GaN(0001) with an Cl to top-Ga ratio of 3:4, one impact of a neutral 50 eV Ar atom, incident along the normal, on a line that passes 1.65 Å from Cl 1.8 Å above the top and 1.91 Å from Cl 1.8 Å above the top, slab at 0 K, at the moment of the greatest force on the projectile by r²SCAN molecular dynamics (remark: the total energy wasn't well conserved; one trajectory, not a mean) => projectile kinetic energy 7.09 eV
initially bare MgO(100), then modified (O replaced by 2 Cl: 5.7 per nm²), recoil ejection of MgCl from the surface, kick along the outward normal to the group MgCl as a whole with ligands that it shared with its neighbours, which has 5 Mg-Cl and 1 Cl-Mg bonds to the surface and whose Mg lies 1.42 Å below the highest atom, 1.41 nm² cell at 0 K, one trajectory after a recoil of 7.92 eV by r²SCAN molecular dynamics => increase in potential energy at t = 10.16 fs 0.35 eV, increase in potential energy at t = 21.25 fs 1.00 eV, increase in potential energy at t = 32.84 fs 1.70 eV, increase in potential energy at t = 43.04 fs 2.35 eV, increase in potential energy at t = 56.55 fs 3.09 eV, increase in potential energy at t = 70.92 fs 3.56 eV
Ir(100) surface carrying 6.8 adsorbed oxygen atoms per nm², with no termination before adsorption, reaction 1/2 O2(g) → O(surface), 1.18 nm² cell by r²SCAN+rVV10 (remark: this method missed its lab check) => mean energy change of the reaction on going from zero to this coverage -2.20 eV, mean differential reaction energy over the coverage step from 3.4 per nm² to this coverage -2.21 eV
surface-fluorinated bixbyite-type Y2O3(111) with 3.1 F atoms/nm² in bridging positions, etch step *YF + *O + HF(g) + HF(g) → *YF-F + *O-H + HF(g) (HF splitting its H-F bond over YF and O, with a second HF as the proton's relay), at a site with one Y that starts bonded to O at 2.21, O at 2.27, O at 2.30, O at 2.32, O at 2.34 and F at 2.40 Å, 1.94 nm² cell by r²SCAN+rVV10 => calculated gap between the highest occupied and lowest unoccupied levels of the thin slab before reaction, including surface states 4.25 eV, calculated thin-slab band gap including surface states after the reaction step and removal of any gaseous product 4.28 eV
tetragonal (P4mm) BaTiO3(001) sandwiched between short-circuited Fe(001) electrodes, 16 cation planes thick, ending in TiO2 below and BaO above, bcc Fe strained to fit the film, abrupt single-domain model, polarized away from the top interface, planes counted from the interface that the polarization points away from by r²SCAN+rVV10 (remark: not checked against measurements) => out-of-plane component of the cation–anion relative polar displacement for cation layer 1 0.31 Å, out-of-plane component of the cation–anion relative polar displacement for cation layer 2 0.12 Å, out-of-plane component of the cation–anion relative polar displacement for cation layer 3 0.15 Å, out-of-plane component of the cation–anion relative polar displacement for cation layer 4 0.14 Å, out-of-plane component of the cation–anion relative polar displacement for cation layer 5 0.13 Å, out-of-plane component of the cation–anion relative polar displacement for cation layer 6 0.14 Å
a-In–Ga–Zn–O with cation ratio In:Ga:Zn = 3:1:1, O atom (bonded to 3 In and 1 Zn; 3.18 Å from the defect) at an O vacancy (charge 0; the missing O was bonded to 2 In and 2 Zn; nearest metals Zn at 1.4 Å, Zn at 1.5 Å, In at 2.4 Å, In at 2.6 Å and Zn at 3.6 Å) by LAK on r²SCAN geometries (remark: such values missed their lab check; a learned potential made the glass) => ¹⁷O quadrupole coupling C_Q (eQV_zz/h) -2.21 MHz
antipolar orthorhombic (Pbca) ZrO2 with Al on 3.12% of the cation sites and H on 1.56% of the anion sites, stress-free, one quasi-random Zr31AlO63H cell by r2SCAN (remark: not checked against measurements) => energy above the polar orthorhombic phase (Pca2_1) -0.7 meV per formula unit
aqueous [Hf(HPO4)2(OH)(H2O)2]⁻ ion, pentagonal bipyramidal, singlet, ligand bound by 4 phosphoryl O, protonated at phosphoryl O ×2; ligand, in any protonation state: phosphate by B3LYP-D4/C-PCM with no outer waters => max. harmonic vib. freq. 3841 cm⁻¹
low quartz (SiO2), Li interstitial neighboring a substitutional Al impurity at the Si site, in its lowest form at each charge by HSE06 (remark: the supercell may bias an open shell's anisotropy; not checked against measurements) => algebraically smallest eigenvalue of Pij, the elastic dipole tensor, in the +1 charge state with EF at the valence-band edge (positive if the crystal expands) -1.4 eV, elastic dipole P_mid (intermediate eigenvalue, positive for outward expansion of the crystal), charge +1, EF = VBM 3.2 eV, largest principal elastic dipole component, q = +1, Fermi level referenced to and set at the VBM (positive sign for lattice dilation) 5.9 eV
cubic Ni (Fm-3m, No. 225), free-standing 1 nm diameter [100] nanowire, 26 atoms per repeat by PBEsol (remark: this method missed its lab check on elements' work functions) => work function 4.59 eV
amorphous indium gallium oxide with an atomic In:Ga ratio of 1:5, O atom (bonded to 1 In and 2 Ga at 1.83 to 2.25 Å), defect-free, quenched sample 6 by LAK on r²SCAN geometries (remark: such values missed their lab check; a learned potential made the glass) => ¹⁷O quadrupole coupling C_Q (eQV_zz/h) -4.74 MHz
fluorite CaF2, vacancy-mediated Mg diffusion on the Ca sublattice, path: the lowest for long-range travel, charge -2 by r2SCAN (remark: not checked against measurements) => activation energy for migration under hydrostatic strain, volume change -1.5% 1.814 eV, activation energy for migration under hydrostatic strain, volume change +1.5% 1.613 eV, migration energy at -2% biaxial strain in the (001) plane for the most favorable orientation 1.706 eV, migration energy at +2% biaxial strain in the (001) plane for the most favorable orientation 1.428 eV, Em under [110] uniaxial stress at -1% strain (most favourable orientation) 1.639 eV, Em under [110] uniaxial stress at +1% strain (most favourable orientation) 1.658 eV
Ge, O interstitial neighboring a vacancy, net spin 1 μB at charge -1 and 0 μB at charge -2 by DD-r²SCAN (remark: such barriers missed their lab check, and real ones can be far lower) => classical barrier for electron capture at charge state -1 (configuration-coordinate diagram) 0.00 eV, Marcus barrier for conduction-band electron capture by the -1 charge state 0.00 eV, Marcus barrier for valence-band hole capture by the -2 charge state 0.40 eV
rearranged bare monoclinic ZrO2(001) after replacement of 8.4 O/nm² with 2 F each, removal of one surface atom as ZrF4(g), 1.07 nm² cell by HSE06//r²SCAN+rVV10 (remark: not checked against measurements; a rebuilt layer, which a real surface needn't reach; an upper bound) => lowest-energy removal cost among the sites examined, any ligands taken off the surface 2.08 eV
*AlH3Cl → *AlH3 + *Cl on Ni2Al3(10-11) (Al-terminated) by rev-vdW-DF2 (remark: this method puts whole depositions too far uphill) => reaction energy for separately adsorbed reactants and products -0.22 eV
aqueous reaction H3PO4 + Si(OH)3(OSc(OH)2(H2O)) → Sc(OH)2(OP(O)(OH)2)(H2O) + Si(OH)4, undissociated molecules at 1 mol/L in pure water, no explicit solvent by DLPNO-CCSD(T)/CBS//B3LYP-D4 plus ωB97M-V/SMD solvation (remark: checked against only a few measurements) => Gibbs free energy change for the reaction at 25 °C -39.7 kJ/mol
tetragonal TaTiN2 (I4_1/amd, No. 141), vacancy-mediated Pt diffusion on the N sublattice, an ordered alloy by optB86b-vdW on r²SCAN geometries (remark: not checked against measurements; activation energies built on it missed their lab check) => migration energy along [010] 2.88 eV, Em (3D), upper bound 2.95 eV, energy of the highest solute–vacancy exchange transition state above the lowest-energy solute–vacancy pair 2.04 eV
the gas-phase addition Mo((CH3)3CN)2(N(CH3)2)2 + BH3 → MoH(BH2NC(CH3)3)((CH3)3CN)(N(CH3)2)2 by ωB97X-D3(BJ) (remark: a species has a lower, rearranged form) => Hirshfeld atomic charge q(Mo) in the product 0.74 e, Hirshfeld atomic charge q(B) in the product 0.08 e
amorphous In-Ga-Zn oxide (In:Ga:Zn = 2:3:1), O atom (neighbours Ga at 1.86 Å (which has 4 O), In at 2.04 Å (5 O), In at 2.31 Å (5 O); 1.98 Å from the defect) at an O vacancy (charge +2; the missing O was bonded to 1 In and 2 Ga; nearest metals Ga at 2.2 Å, In at 2.2 Å, Ga at 2.8 Å, Zn at 3.0 Å and In at 3.1 Å) by r²SCAN with a full core hole (remark: such values missed their lab check; a learned potential made the glass) => oxygen K-edge absorption threshold shift ΔE relative to the same atom in the absence of the defect -0.50 eV, O K-edge absorption centroid shift relative to the same atom without the defect -0.13 eV
O interstitial in amorphous In-Ga-Zn-O (In:Ga:Zn = 1:2:1), at a site where it rests at charge 0 as a peroxide ion, with O bonded to Ga at 1.93 Å, Zn at 1.99 Å, and O bonded to Ga at 1.84 Å, Fermi level at the conduction band minimum, against ½O2 by HSE06 (remark: a learned potential made the glass; not checked against measurements, and a related check on crystals missed; a single hole may be bound too weakly; one site in one model) => energy required to form the defect in charge state -1 0.02 eV
gas-phase reaction Hf(CH3O)(MeCp)2(CH3) + B(OH)(OSiH3)2 → Hf(OB(OSiH3)2)(CH3O)(MeCp)2 + CH4, second reactant: a molecular model of boron's hydroxyl; surface modeled: silica by ωB97M-V//ωB97X-D3(BJ) (remark: not checked against measurements) => ΔH of reaction at 298 K -182.0 kJ/mol, ΔG of reaction at 100 °C and 1 bar -161.1 kJ/mol, ΔG of reaction at 200 °C and 1 bar -154.5 kJ/mol, ΔG of reaction at 300 °C and 1 bar -147.6 kJ/mol, ΔG of reaction at 400 °C and 1 bar -140.6 kJ/mol
quartz-type GeO2, substitutional Y impurity at the Ge site, charge -1 by r2SCAN => ⟨q_Bader⟩ over 4 O atoms at 2.1 Å from the defect centre -1.30 e, ⟨q_Bader⟩ over 2 O atoms at 3.3 Å from the defect centre -1.27 e, Bader effective charge of an individual Ge atom at a distance of 3.3 Å from the defect center 2.47 e, ⟨q_Bader⟩ over 3 Ge atoms at 3.4 Å from the defect centre 2.48 e, Bader effective charge of an individual O atom at a distance of 3.4 Å from the defect center -1.27 e, Bader effective charge of an individual O atom at a distance of 3.5 Å from the defect center -1.27 e
phosphorus on the silicon site near the SiO2/Si3N4 interface, 0.9 Å into the amorphous SiO2 from interface 2, at a site bonded to 1 N + 3 O, Fermi level at the VBM of amorphous Si3N4, against black P and Si by r2SCAN (remark: one site in one model; not checked against measurements) => formation energy of the +1 charge state 1.91 eV, formation energy of the 0 charge state 3.73 eV, formation energy of the -1 charge state 5.42 eV
C dangling bond (backed by three C, a C on a Si site of the top layer) with added O near the interface of SiO2 on the polar faces of 4H-SiC (model 4), 1.1 Å into the 4H-SiC from interface 1, the Si face, (0001), of 4H-SiC against SiO2 by HSE06 (remark: one site in one model; a lower structure may be missing; the defect moves or rebonds away from this site; its depth differs with its charge; this method missed its lab check) => Et − Ev (0/-1), 4H-SiC 1.76 eV